Computed values

MgPd9Sn2 [P4/mmm, no. 123] was studied in r2SCAN, where its interband ε2 (0.5 eV) equals 62, its interband ε2 (0.75 eV) equals 53, its interband ε2 (1 eV) equals 31, its interband ε2 (1.25 eV) equals 36, its interband ε2 (1.5 eV) equals 40 and its interband ε2 (2 eV) equals 29.

RhPtP [Pcca, no. 54] was studied in r2SCAN, where its interband ε2 (0.5 eV) equals 32, its interband ε2 (0.75 eV) equals 25, its interband ε2 (1 eV) equals 26, its interband ε2 (1.25 eV) equals 25, its interband ε2 (1.5 eV) equals 22 and its interband ε2 (2 eV) equals 17.

Pt8Ge [I4/mmm] was studied in r2SCAN, where its interband ε2 (0.5 eV) equals 119, its interband ε2 (0.75 eV) equals 71, its interband ε2 (1 eV) equals 49, its interband ε2 (1.25 eV) equals 37, its interband ε2 (1.5 eV) equals 30 and its interband ε2 (2 eV) equals 25.

Within r2SCAN, ThTl [Pbcm, no. 57] is found to have an interband ε2 (3 eV) of 10 and an interband ε2 (5 eV) of 10.

Nd3Tl5 [Cmcm] was studied in r2SCAN, where its interband ε2 (0.5 eV) equals 60, its interband ε2 (0.75 eV) equals 45, its interband ε2 (1 eV) equals 41, its interband ε2 (1.25 eV) equals 31, its interband ε2 (1.5 eV) equals 27 and its interband ε2 (2 eV) equals 21.

Within r2SCAN, Hf3RhN [Cmcm, no. 63] is found to have an interband ε2 (0.5 eV) of 51, an interband ε2 (0.75 eV) of 37, an interband ε2 (1 eV) of 30, an interband ε2 (1.25 eV) of 27, an interband ε2 (1.5 eV) of 27 and an interband ε2 (2 eV) of 18.

Ti4Mo5 [C2/m, no. 12] was studied in r2SCAN, where its interband ε2 (0.5 eV) equals 130, its interband ε2 (0.75 eV) equals 69, its interband ε2 (1 eV) equals 45, its interband ε2 (1.25 eV) equals 34, its interband ε2 (1.5 eV) equals 31 and its interband ε2 (2 eV) equals 27.

Sc3OsZn2 [Cmmm] was studied in r2SCAN, where its interband ε2 (0.5 eV) equals 79, its interband ε2 (0.75 eV) equals 30, its interband ε2 (1 eV) equals 16, its interband ε2 (1.25 eV) equals 8.3, its interband ε2 (1.5 eV) equals 9.2 and its interband ε2 (2 eV) equals 18.

Within r2SCAN, LaRhPdSbAs [P4/nmm, no. 129] is found to have an interband ε2 (0.5 eV) of 50, an interband ε2 (0.75 eV) of 29, an interband ε2 (1 eV) of 23, an interband ε2 (1.25 eV) of 20, an interband ε2 (1.5 eV) of 13 and an interband ε2 (2 eV) of 10.

Within r2SCAN+rVV10, Y3SbSe2 [P-3m1, no. 164] is found to have an interband ε2 (3 eV) of 5.7 and an interband ε2 (5 eV) of 6.5.

LaPt4Zn [F-43m] was studied in r2SCAN, where its interband ε2 (0.5 eV) equals 50, its interband ε2 (0.75 eV) equals 20, its interband ε2 (1 eV) equals 50, its interband ε2 (1.25 eV) equals 36, its interband ε2 (1.5 eV) equals 25 and its interband ε2 (2 eV) equals 24.

Within r2SCAN, Y8CSe3S4 [R-3m, no. 166] is found to have an interband ε2 (0.5 eV) of 42, an interband ε2 (0.75 eV) of 31, an interband ε2 (1 eV) of 25, an interband ε2 (1.25 eV) of 14, an interband ε2 (1.5 eV) of 7.2 and an interband ε2 (2 eV) of 3.9.

Within r2SCAN, CaSnB [P-6m2, no. 187] is found to have an interband ε2 (3 eV) of 17 and an interband ε2 (5 eV) of 9.2.

PaIr3 [Pm-3m, no. 221] was studied in r2SCAN, where its interband ε2 (3 eV) equals 15 and its interband ε2 (5 eV) equals 15.

Sc8Ge3PSe4 [R-3m, no. 166] was studied in r2SCAN, where its interband ε2 (0.5 eV) equals 2.3, its interband ε2 (0.75 eV) equals 6.6, its interband ε2 (1 eV) equals 8.3, its interband ε2 (1.25 eV) equals 13, its interband ε2 (1.5 eV) equals 15 and its interband ε2 (2 eV) equals 14.

Within r2SCAN, ScZr3Pd12 [P4/mmm] is found to have an interband ε2 (0.5 eV) of 1.8, an interband ε2 (0.75 eV) of 2.8, an interband ε2 (1 eV) of 4.6, an interband ε2 (1.25 eV) of 8.6, an interband ε2 (1.5 eV) of 17 and an interband ε2 (2 eV) of 43.